Computed values

According to r²SCAN, a chemically disordered alloy of Sr2Ru0.733Rh0.267O4 (I4/mmm, tetragonal) has an average sphere-integrated spin moment magnitude per Ru atom of 1.19 μB, an average sphere-integrated spin moment magnitude per Rh atom of 0.21 μB and an average sphere-integrated spin moment magnitude per O atom of 0.10 μB.
According to r2SCAN+U, a chemically disordered alloy of Zn(VxAl1−x)2O4 (x = 0.625) (I41/a, tetragonal) has an average sphere-integrated spin moment magnitude per V atom of 1.50 μB.